Computed values

## BaYAgSe2S [Cmcm]
r2SCAN with spin–orbit coupling results
undoped Seebeck coefficient (900 K): -216 μV/K

## Sr3ErRhO6 [R-3c], at a temperature of 300 K
r²SCAN results
lattice thermal conductivity: 5.5 W/(m K)
isotopically pure lattice thermal conductivity: 5.5 W/(m K)
lattice thermal conductivity in 100 nm grains: 3.9 W/(m K)
lattice thermal diffusivity: 2.3 mm²/s
isochoric heat capacity: 2.44 MJ/(m³ K)
heat capacity weighted anharmonic linewidth percent of frequency: 1.7

## Y6WO12 [R-3], Y 3d, reference: yttrium, in space group 194
r²SCAN results
binding energy from the valence band top: 154.69 eV
binding energy shift: -1.11 eV
initial state part of the shift: -3.49 eV
screening part of the shift: 2.38 eV

## Na4HgAs2 [R-3m]
r2SCAN+rVV10 results
isochoric specific heat at 298 K: 0.380 J/(g K)